## (110) MgHf2S4 surface (space group C2/m), 10.2 Å thick film
PET-OMat-S (machine-learned potential) results
surface energy: 0.7 J/m2

## orthorhombic LaTaO4, Te_Ta center, 1 in every 4 substituted
DD-r2SCANH results
computed widest gap near the Fermi level: 2.046 eV
computed gap between filled and empty levels: 1.902 eV
net spin moment of the cell: 1 μB
largest spin moment on one atom: 0.190 μB

## (110) Ta2Pt surface (space group I4/mmm), 9.9 Å thick film
EAM (force field) results
surface energy: 2.0 J/m2

## (11-20) Ti3Pt2NiGe3 surface (space group P3m1), 8.2 Å thick film
PBEsol results
ionization energy: 4.2 eV

## ZrSn2S6 (space group P-31m), two-dimensional structure, 3L
LDA (VWN) results
computed smallest direct gap: 0.732 eV

## (110) MgZrPtAg surface (space group F-43m), 7.0 Å thick film
LDA results
work function: 3.9 eV

## RbLiBr2 (space group Immm), neutral Vac_Li center, 40-atom simulation cell, with respect to the elemental phases
HSE06 results
remark: doubtful: it includes the strain energy of another functional's geometry
formation energy: 4.4 eV

## BaCaAu2 (space group P4/mmm), Sr_Ca center, 1 in every 8 substituted
r2SCAN+SOC results
substitution energy: 0.1 eV

## ScHf3Al8 (space group Cm), Tl_Al center (site 2 of 4), 1 in every 24 substituted
HSE06 results
substitution energy: 1.7 eV

## Ni5AsTe2 (space group I4/mmm)
rMS-RPBEl results
remark: doubtful: it includes the strain energy of another functional's geometry
formation energy: -0.2 eV/atom

## (110) CdSn4Se5 surface (space group I4/m), 13.2 Å thick film
r2SCAN+SOC results
remark: doubtful: it includes the strain energy of another functional's geometry
surface energy: 0.2 J/m2

## ScInZnSe3 (space group P2_1/m), neutral Vac_Zn center, cell size N_atoms = 24
PBEsol results
computed widest gap near the Fermi level: 0.680 eV
computed gap between filled and empty levels: 0.000 eV

## M-type LuTaO4 (space group C2/c), Y_Lu center, 1 in every 4 substituted
r2SCAN results
substitution energy: -0.2 eV

## InGaS2 (space group P63mc), sheet, 2 layers
r2SCAN+D3(BJ) results
remark: doubtful
electron affinity: 4.8 eV

## Ba8Bi5Se (space group I-4), neutral Ba_i center, 28-atom simulation cell, with respect to the elemental phases
HSE06 results
remark: doubtful: it includes the strain energy of another functional's geometry
formation energy: -0.5 eV

## NiHgF6 (space group R-3), Ir_Ni center, 1 in every 4 substituted
r2SCAN results
lattice constant a: 5.033 Å
lattice constant c: 14.24 Å
mean distance from the doped site to its 6 nearest neighbours: 1.929 Å
change in volume per atom: 3.848 %